Computed values

r2SCAN+rVV10//rev-vdW-DF2 predicts that Si-precovered Mo(110) (10.7 Si per nm²) with adsorbed MoOF4 (slab area 1.12 × 10⁻¹⁴ cm² per cell) (remark: the same calculation in rev-vdW-DF2 missed its lab check on clean surfaces; it may split as it lands; it binds differently on the clean surface) has a change in adsorption energy from the clean surface (positive if weaker) of 2.98 eV.
optB88-vdW//rev-vdW-DF2 gives HCl on Co/Si-terminated CoSi(100) with 15.4 preadsorbed H atoms/nm² (slab area 1.17 × 10⁻¹⁴ cm² per cell) (remark: the same calculation in rev-vdW-DF2 missed its lab check on clean surfaces; it binds differently on the clean surface) a change in adsorption energy from the clean surface (positive if weaker) of 0.14 eV.
RPBE//rev-vdW-DF2 gives RuF5 adsorbed on Ru/Si-terminated CsCl-type RuSi(110) precovered with 7.2 CH3 per nm² (0.97 nm² cell) (remark: the same calculation in rev-vdW-DF2 missed its lab check on clean surfaces; the surface itself rearranges; the layer rearranges into a higher form than its reference, and a lower one may exist; an adsorbed state may be short-lived) a change in adsorption energy from the clean surface (positive if weaker) of 3.02 eV.
r2SCAN+rVV10//rev-vdW-DF2 predicts that HCHO adsorbed on (0001)-oriented ruthenium after prior adsorption of 1.9 C₅H₅ groups per nm² (slab area 1.59 × 10⁻¹⁴ cm² per cell) (remark: the same calculation in rev-vdW-DF2 missed its lab check on clean surfaces; the clean surface's cell may differ in width) has a change in adsorption energy from the clean surface (positive if weaker) of -0.11 eV.
rev-vdW-DF2 predicts that CH2OH adsorbed on Rh(111) precovered with 1.9 acac per nm² (1.57 nm² cell, acac: acetylacetonate) (remark: this method missed its lab check on clean surfaces; the clean surface's cell may differ in width) has a change in adsorption energy from the clean surface (positive if weaker) of -0.09 eV.
RPBE//rev-vdW-DF2 predicts that HCHO adsorbed on Ir(111) precovered with 1.9 (EtCp) per nm² (1.61 nm² cell) (remark: the same calculation in rev-vdW-DF2 missed its lab check on clean surfaces; an adsorbed state may be short-lived; the clean surface's cell may differ in width) has a change in adsorption energy from the clean surface (positive if weaker) of 0.25 eV.
optB88-vdW//rev-vdW-DF2 gives MoCl5* on Si-terminated tetragonal MoSi2(112) with I* preadsorbed at 5.6 nm⁻² (slab area 1.24 × 10⁻¹⁴ cm² per cell) (remark: the same calculation in rev-vdW-DF2 missed its lab check on clean surfaces; the surface itself rearranges; the layer rearranges into a higher form than its reference, and a lower one may exist; an adsorbed state may be short-lived; the search may have missed a lower arrangement of the layer; it binds differently on the clean surface) a change in adsorption energy from the clean surface (positive if weaker) of 2.19 eV.
RPBE//rev-vdW-DF2 predicts that Si2H6 adsorbed on Si-terminated TaSi2(10-12) precovered with 15.7 F per nm² (slab area 1.53 × 10⁻¹⁴ cm² per cell) (remark: the same calculation in rev-vdW-DF2 missed its lab check on clean surfaces; the surface itself rearranges; the layer rearranges into a lower form than its reference; it may split as it lands; an adsorbate has partly split; the layer has a lower arrangement that the search missed; the search may have missed a lower arrangement of the layer; may include a further rebuilding of the surface; it binds differently on the clean surface) has a change in adsorption energy from the clean surface (positive if weaker) of 0.74 eV.